r2SCAN+rVV10//rev-vdW-DF2 predicts that the reaction SiH3N(CH3)2* → N(CH3)2* + SiH3* on Si-terminated C54-TiSi2(111) precovered with 4.4 CH3CH(CH3)O per nm² (1.36 nm² cell) (remark: the same calculation in rev-vdW-DF2 missed its lab check on clean surfaces' barriers; the layer has a lower arrangement that the search missed; the surface itself rearranges; counts from the reactant's rearranged layer; the top may be too high, as its layer is in a higher form than the reactant's; the search may have missed a lower arrangement of the layer) has a transition-state energy relative to the gas-phase reactant of 2.64 eV.
harmonic transition-state theory on rev-vdW-DF2 predicts that the reaction SiClCH3* → CH3* + SiCl* on Si-terminated HfSi(210) (axes b < c < a) (remark: this method missed its lab check on barriers) has a log10 k<sub>fwd</sub> (s⁻¹) at 200 °C of 1.1, a log10 k<sub>fwd</sub> (s⁻¹) at 300 °C of 3.2, a log10 k<sub>fwd</sub> (s⁻¹) at 400 °C of 4.8 and a log10 of the site-normalized backward rate constant in s⁻¹ at unit coverages, 300 °C of 10.2.
G0W0@ωB97X-D3(BJ)//ωB97X-D3(BJ) gives gaseous SnF4(NHMe2) (name: (dimethylamine)tetrafluorotin) (remark: not checked against measurements) an ionization energy of occupied level 8, counted from the highest, degenerate levels grouped of 15.3 eV, an ionization energy of occupied level 9, counted from the highest, degenerate levels grouped of 15.5 eV, an ionization energy of occupied level 10, counted from the highest, degenerate levels grouped of 16.0 eV, an ionization energy of occupied level 11, counted from the highest, degenerate levels grouped of 16.0 eV, an ionization energy of occupied level 12, counted from the highest, degenerate levels grouped of 17.0 eV and an ionization energy of occupied level 13, counted from the highest, degenerate levels grouped of 17.4 eV.
ωB97M-V//r2SCAN+rVV10 predicts that the etch step (*Br)(*P)InBr2 → the surface without it + InBr3(g) (InBr3 leaving; once the site has reacted with 3 Br2) on bare (110) facet of InP (1.47 nm^2 surface supercell) (remark: not checked against measurements) has an energy of reaction with the products at infinite separation of 1.55 eV and a reaction energy of the product desorption step of 2.05 eV.
LAK with a full core hole on r2SCAN geometries gives an O atom (neighbours Ga at 1.87 Å (which has 4 O), Ga at 1.89 Å (4 O), Ga at 1.91 Å (3 O); 2.98 Å from the defect) at an O vacancy (charge 0; the missing O was bonded to 1 Ga and 2 Zn; nearest metals Ga at 1.4 Å, Zn at 1.5 Å, Zn at 1.8 Å, Ga at 3.3 Å and Ga at 3.4 Å) in Ga-Zn-O in the amorphous phase (Ga:Zn at. ratio 1:1) (convolved with a 1 eV broadening function, energies calibrated on the observed peak of ZnO) (remark: not checked against measurements; a learned potential made the glass) a maximum cross section σ<sub>max</sub> of the sole O K-edge absorption peak of 1.33 Mb.
HISS predicts that a Ga vacancy near the interface of Al2SiO5 on GaN(0001) (4.1 Å into the GaN from interface 2, the N face, (000-1), of GaN against Al2SiO5, at a site bonded to 4 N, Fermi level at the VBM of GaN, against α-Ga) (remark: one site in one model; a hybrid's energy for a metal is a doubtful reference; not checked against measurements) has an E<sub>form</sub>(q = +1) of 6.53 eV, an E<sub>form</sub>(q = 0) of 7.91 eV, an E<sub>form</sub>(q = -1) of 9.87 eV and an E<sub>form</sub>(q = -2) of 12.24 eV.
PBEsol on rescaled r2SCAN geometries predicts that a free-standing 1.18 nm thick (111) film of Mo [Im-3m] (13 atomic layers, with 5.8 Cl atoms/nm² adsorbed in an ordered layer on the top face, 300 K, current along [1-21]) (remark: not checked against measurements) has a Sharvin conductance per width G<sub>Sh</sub>/W at a Fermi-level offset of -0.2 eV of 6.63 G₀/nm, a Sharvin conductance per width G<sub>Sh</sub>/W at a Fermi-level offset of -0.1 eV of 6.40 G₀/nm, a Sharvin conductance per width G<sub>Sh</sub>/W at a Fermi-level offset of +0.1 eV of 7.56 G₀/nm and a Sharvin conductance per width G<sub>Sh</sub>/W at a Fermi-level offset of +0.2 eV of 5.12 G₀/nm.
HSE gives interstitial H near the interface of Al2O3 on In0.5Ga0.5As(110) (8.0 Å into the In0.5Ga0.5As from interface 2, the lower (110) face of In0.5Ga0.5As against Al2O3, bonded to 1 As at charge +1, bonded to 1 Ga at charge -1) (remark: one site in one model; a metastable level; its depth differs with its charge; this method missed its lab check; includes rebonding) a ΔQ (0/-1) of 15.5 amu^½ Å.
r2SCAN+rVV10 predicts that a 3-atom Re cluster on bare MgO(100) (unreacted with the surface) (remark: this method missed its lab check; the program warned about an electronic state; the flat form isn't level) has a total energy difference, heaped or upright configuration minus flat-lying configuration of -0.14 eV.
optB88-vdW//rev-vdW-DF2 predicts that CH2CH(CH2)O adsorbed on Ir(100) (remark: the same calculation in rev-vdW-DF2 missed its lab check) has a formation energy referenced to gas-phase CH<sub>4</sub>, H<sub>2</sub>O and H<sub>2</sub> of 1.76 eV.
r2SCAN+rVV10 with HSE06 band edges + a hydrogenic model with r2SCAN's band mass gives N at the Te position in cadmium(II) telluride (growth conditions chosen to minimise the dopant's formation energy, chemical potentials of -1.03 eV (N) and -1.03 eV (Te) referenced to the elements) (remark: not checked against measurements) a ΔE<sub>f</sub>(q = 0) with the Fermi energy at the VBM of 3.67 eV.
r2SCAN molecular dynamics gives the recoil ejection of Cu from the surface of initially clean Cu(111) surface with O at a coverage of 6.1 × 10¹⁴ cm⁻² (0 K, 0.66 nm² cell, one trajectory: Cu kicked outward along the normal with 7.139 eV, 9 Cu-Cu and 1 Cu-O bonds to the surface, 1.13 Å below the topmost atom) a mag. moment on the Cu (atomic spheres, 12.89 fs) of 0.00 μ_B, a mag. moment on the Cu (atomic spheres, 23.27 fs) of 0.00 μ_B, a mag. moment on the Cu (atomic spheres, 36.31 fs) of 0.00 μ_B, a mag. moment on the Cu (atomic spheres, 47.91 fs) of 0.00 μ_B, a mag. moment on the Cu (atomic spheres, 63.17 fs) of 0.00 μ_B and a mag. moment on the Cu (atomic spheres, 80.34 fs) of 0.00 μ_B.
r2SCAN+rVV10//rev-vdW-DF2 gives the elementary step WOI<sub>3</sub>* + * → WI<sub>3</sub>* + O* on W(110) (remark: the same calculation in rev-vdW-DF2 missed its lab check; further bonds break past the saddle) an E<sub>TS</sub> − E<sub>IS</sub>, with the adsorbed reactant as initial state of 0.14 eV.
r2SCAN+rVV10 predicts that the band of the antisymmetric deformation of GeH3 bonded to Ge (mixed with the antisymmetric deformation of GeH3 bonded to Si; 2 modes per cell) at the reacting site after the step Ge2H6(g) → GeH3* + GeH3* (at two bonded surface atoms (bare Si and bare Ge)) on (110)-oriented silicon with hydrogen surface termination outside the reaction site (supercell cross-section 1.3 nm²) (remark: the product may have lower forms) has an ω<sub>harm</sub> (lowest mode of the band) of 868 cm⁻¹ and a highest harmonic frequency in the band of 885 cm⁻¹.
r2SCAN+rVV10 gives one NO molecule in amorphous SiO<sub>2</sub> with one OH group per six Si atoms (Si<sub>36</sub>O<sub>75</sub>H<sub>6</sub> model) (guest stationary in the most stable position of one cell, its centre 3.14 Å from the nearest atom of the empty glass, nearest guest–host pair N–O at 2.90 Å) (remark: the glass is a bond-switching model; the search can miss sites where the gas takes an electron or reacts) a total Bader charge of the molecule of -0.01 e, a spin moment on the molecule normalized to the free-molecule value of 0.97, a molecular bond length d of 1.164 Å, a maximum atomic displacement of the glass of 0.03 Å and a glass strain energy of 0.00 eV.
r²SCAN gives S diffusion within the Σ5 symmetric tilt grain boundary with (310) boundary plane and [001] tilt axis in fcc Au (remark: this method missed its lab check) a migration energy of the S–vacancy pair on Au sites along [001] of 0.49 eV, an energy barrier for S interstitial or interstitialcy migration along [001] of 0.24 eV and an energy barrier for S interstitial or interstitialcy migration along [1-30] of 0.56 eV.